| crystal | symmetry | functional | result |
|---|---|---|---|
| RaAt2 | Fm-3m | r²SCAN + spin-orbit coupling | valence-band spin splitting 0.00 meV; linear-in-k valence-band spin-splitting parameter 0.00 eV Å; energy separation of the spin-split conduction bands 0.00 meV; CB spin-splitting coefficient α 0.00 eV Å |
| monazite-type LaAsO4 | - | r²SCAN + spin-orbit coupling | valence-band spin splitting 0.00 meV; linear-in-k valence-band spin-splitting parameter 0.00 eV Å; energy separation of the spin-split conduction bands 0.00 meV; CB spin-splitting coefficient α 0.00 eV Å |
| Li8N2Se | I41md | r²SCAN + spin-orbit coupling | valence-band spin splitting 8 meV; linear-in-k valence-band spin-splitting parameter 0.10 eV Å; energy separation of the spin-split conduction bands 0.00 meV |
| C11H8Br2 | P-1 | r²SCAN + spin-orbit coupling | valence-band spin splitting 0.00 meV; linear-in-k valence-band spin-splitting parameter 0.00 eV Å; energy separation of the spin-split conduction bands 0.00 meV; CB spin-splitting coefficient α 0.00 eV Å |
| cubic double perovskite Rb2NaBiF6 | - | r²SCAN + spin-orbit coupling | valence-band spin splitting 0.00 meV; linear-in-k valence-band spin-splitting parameter 0.00 eV Å; energy separation of the spin-split conduction bands 0.00 meV; CB spin-splitting coefficient α 0.00 eV Å |
| MoO3-II | P21/m | r²SCAN + spin-orbit coupling | valence-band spin splitting 0.00 meV; linear-in-k valence-band spin-splitting parameter 0.00 eV Å; energy separation of the spin-split conduction bands 0.00 meV; CB spin-splitting coefficient α 0.00 eV Å |
| C6H6NO6P | P21 | r²SCAN + spin-orbit coupling | valence-band spin splitting 0.00 meV; energy separation of the spin-split conduction bands 0.00 meV |
| Ta3PoI7 | P3m1 | r²SCAN + spin-orbit coupling | valence-band spin splitting 24 meV; linear-in-k valence-band spin-splitting parameter 0.27 eV Å; energy separation of the spin-split conduction bands 6 meV; CB spin-splitting coefficient α 0.12 eV Å |
| GaBF4 | Pnma | r²SCAN + spin-orbit coupling | valence-band spin splitting 0.00 meV; linear-in-k valence-band spin-splitting parameter 0.00 eV Å; energy separation of the spin-split conduction bands 0.00 meV; CB spin-splitting coefficient α 0.00 eV Å |
| RbMg2Cd2Sb3 | P-4m2 | r²SCAN + spin-orbit coupling | valence-band spin splitting 13 meV; linear-in-k valence-band spin-splitting parameter 0.24 eV Å; energy separation of the spin-split conduction bands 0.00 meV |
| Li2AcBS4 | I-42m | r²SCAN + spin-orbit coupling | valence-band spin splitting 0.00 meV; energy separation of the spin-split conduction bands 1 meV; CB spin-splitting coefficient α 0.06 eV Å |
| C22H14F2 | P-1 | r²SCAN + spin-orbit coupling | valence-band spin splitting 0.00 meV; linear-in-k valence-band spin-splitting parameter 0.00 eV Å; energy separation of the spin-split conduction bands 0.00 meV; CB spin-splitting coefficient α 0.00 eV Å |
| CsLaZn2Br8 | R-3 | r²SCAN + spin-orbit coupling | valence-band spin splitting 0.00 meV; linear-in-k valence-band spin-splitting parameter 0.00 eV Å; energy separation of the spin-split conduction bands 0.00 meV; CB spin-splitting coefficient α 0.00 eV Å |
| Na5AgP2 | P63/mmc | r²SCAN + spin-orbit coupling | valence-band spin splitting 0.00 meV; linear-in-k valence-band spin-splitting parameter 0.00 eV Å; energy separation of the spin-split conduction bands 0.00 meV; CB spin-splitting coefficient α 0.00 eV Å |
| C20H8Br2O2 | P21/c | r²SCAN + spin-orbit coupling | valence-band spin splitting 0.00 meV; linear-in-k valence-band spin-splitting parameter 0.00 eV Å; energy separation of the spin-split conduction bands 0.00 meV; CB spin-splitting coefficient α 0.00 eV Å |
| Sr3AsN | P21/m | r²SCAN + spin-orbit coupling | valence-band spin splitting 0.00 meV; linear-in-k valence-band spin-splitting parameter 0.00 eV Å; energy separation of the spin-split conduction bands 0.00 meV; CB spin-splitting coefficient α 0.00 eV Å |
| SiTe2 | P21/c | r²SCAN + spin-orbit coupling | valence-band spin splitting 0.00 meV; linear-in-k valence-band spin-splitting parameter 0.00 eV Å; energy separation of the spin-split conduction bands 0.00 meV; CB spin-splitting coefficient α 0.00 eV Å |
| TlPaTeO6 | P-31c | r²SCAN + spin-orbit coupling | valence-band spin splitting 0.00 meV; linear-in-k valence-band spin-splitting parameter 0.00 eV Å; energy separation of the spin-split conduction bands 0.00 meV; CB spin-splitting coefficient α 0.00 eV Å |
| Cd3GeSe2F6 | C2/m | r²SCAN + spin-orbit coupling | valence-band spin splitting 0.00 meV; linear-in-k valence-band spin-splitting parameter 0.00 eV Å; energy separation of the spin-split conduction bands 0.00 meV; CB spin-splitting coefficient α 0.00 eV Å |
| CsRh5Se8 | C2/m | r²SCAN + spin-orbit coupling | valence-band spin splitting 0.00 meV; linear-in-k valence-band spin-splitting parameter 0.00 eV Å; energy separation of the spin-split conduction bands 0.00 meV; CB spin-splitting coefficient α 0.00 eV Å |
| C20H14ClN | P-1 | r²SCAN + spin-orbit coupling | valence-band spin splitting 0.00 meV; linear-in-k valence-band spin-splitting parameter 0.00 eV Å; energy separation of the spin-split conduction bands 0.00 meV; CB spin-splitting coefficient α 0.00 eV Å |
| AgInO(SO4) | C2/c | r²SCAN + spin-orbit coupling | valence-band spin splitting 0.00 meV; linear-in-k valence-band spin-splitting parameter 0.00 eV Å; energy separation of the spin-split conduction bands 0.00 meV; CB spin-splitting coefficient α 0.00 eV Å |
| CsLiY2S4 | Cmcm | r²SCAN + spin-orbit coupling | valence-band spin splitting 0.00 meV; linear-in-k valence-band spin-splitting parameter 0.00 eV Å; energy separation of the spin-split conduction bands 0.00 meV; CB spin-splitting coefficient α 0.00 eV Å |
| NH4(HCl)4Cl | I41/a | r²SCAN + spin-orbit coupling | valence-band spin splitting 0.00 meV; linear-in-k valence-band spin-splitting parameter 0.00 eV Å; energy separation of the spin-split conduction bands 0.00 meV; CB spin-splitting coefficient α 0.00 eV Å |
| Ca2AsP | R3m | r²SCAN + spin-orbit coupling | valence-band spin splitting 0.00 meV; energy separation of the spin-split conduction bands 0.00 meV |
| MgZn7O8 | Cm | r²SCAN + spin-orbit coupling | valence-band spin splitting 0.00 meV; energy separation of the spin-split conduction bands 0.00 meV |
| Fr2KYBr6 | Fm-3m | r²SCAN + spin-orbit coupling | valence-band spin splitting 0.00 meV; linear-in-k valence-band spin-splitting parameter 0.00 eV Å; energy separation of the spin-split conduction bands 0.00 meV; CB spin-splitting coefficient α 0.00 eV Å |
| Bi2Cu2HfO4S2 | I4/mmm | r²SCAN + spin-orbit coupling | valence-band spin splitting 0.00 meV; linear-in-k valence-band spin-splitting parameter 0.00 eV Å; energy separation of the spin-split conduction bands 0.00 meV; CB spin-splitting coefficient α 0.00 eV Å |
| CeAgCl5 | C2/c | r²SCAN + spin-orbit coupling | valence-band spin splitting 0.00 meV; linear-in-k valence-band spin-splitting parameter 0.00 eV Å; energy separation of the spin-split conduction bands 0.00 meV; CB spin-splitting coefficient α 0.00 eV Å |
| SrWN3 | C2/m | r²SCAN + spin-orbit coupling | valence-band spin splitting 0.00 meV; linear-in-k valence-band spin-splitting parameter 0.00 eV Å; energy separation of the spin-split conduction bands 0.00 meV; CB spin-splitting coefficient α 0.00 eV Å |
| Rb2SrPbCl6 | P21/c | r²SCAN + spin-orbit coupling | valence-band spin splitting 0.00 meV; linear-in-k valence-band spin-splitting parameter 0.00 eV Å; energy separation of the spin-split conduction bands 0.00 meV; CB spin-splitting coefficient α 0.00 eV Å |
| Na3Sr3Bi2P | P-62m | r²SCAN + spin-orbit coupling | valence-band spin splitting 0.00 meV; energy separation of the spin-split conduction bands 0.00 meV |